r²SCAN predicts that lanthanum silver aluminum boride (La11AgAl6B60) [P4/mmm, no. 123] has a bulk modulus of 151 GPa. r²SCAN gives GeTa2O6 [P-1, no. 2] a bulk modulus of 118 GPa. r2SCAN+U gives magnesium orthovanadate [I-4, no. 82] a bulk modulus of 116 GPa. r²SCAN predicts that silver aluminum fluoride (AgAlF6) [R-3, no. 148] has a bulk modulus of 47 GPa.